Task: estimate the optB86b-vdW on r2SCAN geometries result for Cr solute in Nb4N3 (I4/mmm, tetragonal) (chemical potentials bounded by the elemental phases or spontaneous vacancy formation, competing compounds not considered) (remark: the same calculation in r2SCAN missed its lab check).
Answer: activation energy for Nb-vacancy-mediated diffusion at equilibrium under Nb-rich conditions, referenced to the most stable site 5.05 eV and activation energy for Nb-vacancy-mediated diffusion at equilibrium under N-rich conditions, referenced to the most stable site 3.04 eV

Task: estimate the optB88-vdW//rev-vdW-DF2 result for SiH3SiH2 adsorbed on Br-precovered (7.9 nm⁻²) Si-terminated TaSi2(10-12) (surface cell area 1.53 nm²) (remark: the same calculation in rev-vdW-DF2 missed its lab check on clean surfaces; the surface itself rearranges; an adsorbed state may be short-lived; the layer has a lower arrangement that the search missed; may include a further rebuilding of the surface; the clean surface was searched harder than the layer).
Answer: shift in adsorption energy vs. the clean surface (positive if weaker) 1.58 eV